Compound	Space group	Case	Functional	Remark	Result
YCoZn4	F-43m	at 10 GPa	PBEsol	-	harmonic average of the effective mass of holes over crystal directions 0.202 m_0
LiLuS₂	R-3m	-4.5% equibiaxial strain in (0001)	PBEsol	-	harmonic average of the effective mass of holes over crystal directions 0.484 m_0; ΔE vs. the undeformed cell 37.87 meV atom⁻¹; ⟨σ_∥⟩ (tension positive) -7.695 GPa
SrB₂PtO₆	R-3	-3.6% equibiaxial strain in (0001)	mBJ	-	harmonic average of the effective mass of holes over crystal directions 3.382 m_0
Ba₄Ti₃O₁₀	I4/mmm	-	PBEsol	-	harmonic average of the effective mass of holes over crystal directions 1.619 m_0
SnGeSi₄N₈	Pm	-	PBEsol	doubtful	harmonic average of the effective mass of holes over crystal directions 1.451 m_0
Cu₄Lu₄Se₇S	Imm2	-	mBJ	-	harmonic average of the effective mass of holes over crystal directions 1.602 m_0
LaClAt₂	R3m	+3% biaxial strain parallel to (0001), zero out-of-plane strain	TASK	-	harmonic average of the effective mass of holes over crystal directions 0.743 m_0
gamma-TeO₂	P2₁2₁2₁	uniaxially strained by -2% along [001]	r2SCAN	-	harmonic average of the effective mass of holes over crystal directions 3.052 m_0; median energy of optical transitions 6.851 eV; ΔE vs. the undeformed cell 1.047 meV atom⁻¹; uniaxial stress σ (positive in tension) -0.923 GPa
Ag₃AsSe₃	R3c	-	r2SCAN	-	harmonic average of the effective mass of holes over crystal directions 0.467 m_0
Rb₃AlF₆	I4/mmm	-	PBEsol	doubtful	harmonic average of the effective mass of holes over crystal directions 6.614 m_0
Ga₂B₄N₃As₃	Amm2	-	LDA	-	harmonic average of the effective mass of holes over crystal directions 0.392 m_0
CdHgS2	Pna21	+1.5% biaxial strain in the (001) plane, other dimensions held	mTASK	-	harmonic average of the effective mass of holes over crystal directions 0.356 m_0